DFT results

transition-state theory on rev-vdW-DF2//r2SCAN+rVV10 (no better than guessing on published processes) predicts that the initial uptake of bis(ethylcyclopentadienyl)ruthenium after the inhibitor diethyl sulfide (100 Pa; a layer with a one-molecule gap in each cell wherever it stays) on bare Cu(111) against SiOCH (modelled by methylated amorphous SiO2 with 2.8 Si-CH3 and 1.4 OH per nm²) (precursor pressure of 10 Pa) (remark: this method missed its lab check on sticking probabilities; first steps on ideal surfaces, not a film's selectivity; one patch of a glass that a learned potential made; the limits are for a further step that takes 1 s or no time; the slab may have a lower form; this approach missed its lab check on selectivity; uptake on Cu(111) is rough; uptake on SiOCH may be too high) has a lower limit of log10 of the uptake rate on Cu(111) over that on SiOCH (150 °C) of 12.1, a lower limit of log10 of the uptake rate on Cu(111) over that on SiOCH (250 °C) of 11.2, a lower limit of log10 of the uptake rate on Cu(111) over that on SiOCH (350 °C) of 8.9, a upper limit of log10 of the uptake rate on Cu(111) over that on SiOCH (150 °C) of 17.2, a upper limit of log10 of the uptake rate on Cu(111) over that on SiOCH (250 °C) of 13.0 and a upper limit of log10 of the uptake rate on Cu(111) over that on SiOCH (350 °C) of 10.4.